{"formula": "tetragonal LaYAuZn (110) surface", "sg": "#99", "case": "slab thickness = 10.2 Å", "xc": "r2SCAN meta-GGA", "N(E) within ~0.2 eV of EF [states/eV per atom]": 0.771}
{"formula": "Ti2CO", "sg": "I41/amd", "case": "(110) surface, 4.5 Å film", "xc": "HSE06 hybrid DFT", "N(E) within ~0.2 eV of EF [states/eV per atom]": 0.310}
{"formula": "trigonal Mg2In7 (0001) surface", "sg": "#162", "case": "slab thickness = 14.6 Å", "xc": "WC", "remark": "doubtful: the k-mesh, or the interpolation on it, may be too coarse", "N(E) within ~0.2 eV of EF [states/eV per atom]": 0.423}
{"formula": "NbRh", "sg": "P4/mmm", "case": "(101) surface, 9.1 Å film", "xc": "r²SCAN+D3(BJ)", "N(E) within ~0.2 eV of EF [states/eV per atom]": 0.874}
{"formula": "hexagonal ThCd2 (11-20) surface", "sg": "#191", "case": "slab thickness = 10.0 Å", "xc": "HISS", "remark": "doubtful", "N(E) within ~0.2 eV of EF [states/eV per atom]": 0.680}
{"formula": "rhombohedral CsPtF6 (11-20) surface", "sg": "#166", "case": "slab thickness = 4.0 Å", "xc": "r2SCAN meta-GGA", "N(E) within ~0.2 eV of EF [states/eV per atom]": 1.868}
{"formula": "monoclinic Pt4Ni5 (110) surface", "sg": "#12", "case": "slab thickness = 6.7 Å", "xc": "r2SCAN meta-GGA", "N(E) within ~0.2 eV of EF [states/eV per atom]": 0.769, "spin polarization ratio near the Fermi energy [%]": -63.21, "largest on-site spin moment [Bohr magnetons]": 1.092}
{"formula": "YAsO", "sg": "Imm2", "case": "(100) surface, 7.8 Å film", "xc": "DFT-LDA", "N(E) within ~0.2 eV of EF [states/eV per atom]": 0.129}
{"formula": "L21 TiNi2Sn (110) surface", "case": "slab thickness = 6.4 Å", "xc": "HSE06 hybrid DFT", "N(E) within ~0.2 eV of EF [states/eV per atom]": 0.549}
{"formula": "Ir", "sg": "R-3m", "case": "(0001) surface, 13.3 Å film", "xc": "SG4", "N(E) within ~0.2 eV of EF [states/eV per atom]": 1.236}
{"formula": "tetragonal YMn2Si2 (100) surface", "sg": "#139", "case": "slab thickness = 5.8 Å", "xc": "vdW-DF-C09", "N(E) within ~0.2 eV of EF [states/eV per atom]": 0.808, "spin polarization ratio near the Fermi energy [%]": -37.30, "largest on-site spin moment [Bohr magnetons]": 2.705}
{"formula": "TiNbRu3Al", "sg": "Amm2", "xc": "r2SCAN meta-GGA", "N(E) within ~0.2 eV of EF [states/eV per atom]": 0.173}
{"formula": "tetragonal WPtNi (110) surface", "sg": "#107", "case": "slab thickness = 9.6 Å", "xc": "DFT-LDA", "N(E) within ~0.2 eV of EF [states/eV per atom]": 0.951}
{"formula": "hexagonal Mg6RhBi2 (10-10) surface", "sg": "#189", "case": "slab thickness = 21.1 Å", "xc": "optB88-vdW", "N(E) within ~0.2 eV of EF [states/eV per atom]": 0.262}
{"formula": "rhombohedral V2CS (11-20) surface", "sg": "#166", "case": "slab thickness = 7.6 Å", "xc": "DFT-LDA", "N(E) within ~0.2 eV of EF [states/eV per atom]": 0.912}
{"formula": "Au4Ag3", "sg": "Immm", "xc": "r2SCAN meta-GGA", "N(E) within ~0.2 eV of EF [states/eV per atom]": 0.229}
{"formula": "tetragonal VCr7 (100) surface", "sg": "#139", "case": "slab thickness = 4.0 Å", "xc": "DFT (PBEsol)", "N(E) within ~0.2 eV of EF [states/eV per atom]": 1.295}
{"formula": "MoCoNi2", "case": "(001) slab, ~8 Å slab cut parallel to {0001} of the hexagonal parent structure, with Ir occupying the outermost Co sites", "xc": "DFT (PBEsol)", "N(E) within ~0.2 eV of EF [states/eV per atom]": 0.868}
{"formula": "monoclinic TiCo2NiSi2 (010) surface", "sg": "#11", "case": "slab thickness = 3.6 Å", "xc": "r2SCAN meta-GGA", "N(E) within ~0.2 eV of EF [states/eV per atom]": 0.849}
{"formula": "fluorite-type PtAl2 (311) surface", "case": "slab thickness = 14.2 Å", "xc": "r²SCAN+SOC", "N(E) within ~0.2 eV of EF [states/eV per atom]": 0.404}
{"formula": "monoclinic TaMo10 (100) surface", "sg": "#12", "case": "slab thickness = 16.8 Å", "xc": "r²SCAN+SOC", "N(E) within ~0.2 eV of EF [states/eV per atom]": 0.663}
{"formula": "monoclinic Zr3Zn4In2 (010) surface", "sg": "#12", "case": "slab thickness = 8.8 Å", "xc": "r2SCAN meta-GGA", "N(E) within ~0.2 eV of EF [states/eV per atom]": 0.706}
{"formula": "tetragonal TiCo3 (100) surface", "sg": "#139", "case": "slab thickness = 5.3 Å", "xc": "DFT (PBEsol)", "N(E) within ~0.2 eV of EF [states/eV per atom]": 1.405, "spin polarization ratio near the Fermi energy [%]": -59.25, "largest on-site spin moment [Bohr magnetons]": 1.558}
{"formula": "cubic VGe (001) surface", "sg": "#198", "case": "slab thickness = 9.6 Å", "xc": "r2SCAN meta-GGA", "N(E) within ~0.2 eV of EF [states/eV per atom]": 0.529}